DFT results

Calculations on tetragonal CsNaMgSe₂ [I-4m2] with DFT-r2SCAN yield an electron effective mass of 0.26 electron masses. With DFT-PBEsol, we obtain for ZnCd3Al4As4O4 [P1] an electron effective mass of 0.10 electron masses. With DFT-PBEsol, we obtain for tetragonal Cs₃AuCl₂ [I4/mmm] an electron effective mass of 0.43 electron masses. With mTASK, we obtain for orthorhombic Hf₂PbSiO₈ [Cmm2] an electron effective mass of 0.48 electron masses. With DFT-PBEsol, we obtain for monoclinic Li₂AlRhO₄ [P2/m] an electron effective mass of 1.05 electron masses. Calculations on tetragonal Al₄C₂SSe [I-4] with HSE12s yield an electron effective mass of 0.31 electron masses. Calculations on orthorhombic PbZn₃SeTe₃ [Pmm2] with r2SCAN+rVV10 yield an electron effective mass of 0.25 electron masses. Calculations on trigonal Cs₂RbI₃ [P-3m1] with DFT-r2SCAN yield an electron effective mass of 0.35 electron masses.